DFT results

At the r²SCAN+U level, NiTeO4 (P21/c) shows a closest Te–O contact distance of 1.86 Å and a closest Ni–O contact distance of 2.04 Å.

According to r²SCAN and r²SCAN+rVV10, Sb3AsS6 (Pmc2_1) has a largest component of the Pockels tensor of 35.4 pm/V, a max. electro-optic FOM (n³r) of 1297 pm/V and a largest n³r divided by the dielectric constant along the field of 14.9 pm/V.